1. orthorhombic silicon carbodiimide nitride (Si₂CN₄) [Aea2, orthorhombic], Al substituting for C (Al_C): DD-RSH-CAM minimum Al–N interatomic distance in charge state -1 1.64 Å, off-center distance of the Al dopant, charge state -1 0.08 Å
2. beta-Si3N4 [P63/m], Al on Si's site: hybrid DFT (HSE06) minimum Al–N interatomic distance in charge state 0 1.81 Å, off-center distance of the Al dopant, charge state 0 0.08 Å, minimum Al–N interatomic distance in charge state -1 1.83 Å, off-center distance of the Al dopant, charge state -1 0.03 Å